Calculations on hexagonal Ti₆Sb₂P (space group P-62m) with r2SCAN yield a λ_dip (reflectance) of 410 nm and a R at the reflectance dip of 44 %.
Calculations on orthorhombic Sc₂PdB₆ (space group Pbam) with r2SCAN yield a λ_dip (reflectance) of 660 nm and a R at the reflectance dip of 43 %.
Calculations on monoclinic Sr₆PS₂Br₃ (space group C2/m) with r²SCAN+rVV10 yield a λ_dip (reflectance) of 650 nm and a R at the reflectance dip of 1 %.
With r2SCAN, we obtain for NdGa6 (space group P4/nbm) a λ_dip (reflectance) of 480 nm and a R at the reflectance dip of 62 %.